First-principles data

Sc3MgO in Pm-3m, No. 221 by phonons alone in r²SCAN, at 300 K → electronic mean free path ℓ at T = 300 K from r²SCAN, with any spin–orbit coupling correction included 8.1 nm, resistivity due to electron-phonon scattering at 300 K 27.90 μΩ cm
B1 hafnium carbide by the Boltzmann equation for a metal (on r²SCAN's electron-phonon coupling, with PBEsol's spin-orbit correction) → electronic mean free path ℓ at T = 300 K from r²SCAN, with any spin–orbit coupling correction included 25.3 nm, resistivity due to electron-phonon scattering at 300 K 14.88 μΩ cm, τ_Drude (300 K, r2SCAN, SOC-corrected where applicable) 28.8 fs, resistivity anisotropy ρ_max/ρ_min (r2SCAN, with any spin-orbit correction) 1.00, phonon-limited resistivity at 300 K along the most conductive direction (r2SCAN, with any spin-orbit correction) 14.88 μΩ cm [measured: resistivity 40 μΩ cm (ceramic)]
Ti2MnBe in Fm-3m, No. 225 by phonons alone in r²SCAN, at 300 K → electronic mean free path ℓ at T = 300 K from r²SCAN, with any spin–orbit coupling correction included 6.3 nm, intrinsic (phonon-limited) resistivity ρe-ph at T = 300 K (r²SCAN plus SOC correction, if any) 27.56 μΩ cm
Y3CuAl3Si2 in P-62m, No. 189 by phonons alone in r²SCAN, at 300 K → electronic mean free path ℓ at T = 300 K from r²SCAN, with any spin–orbit coupling correction included 6.3 nm, resistivity due to electron-phonon scattering at 300 K 36.05 μΩ cm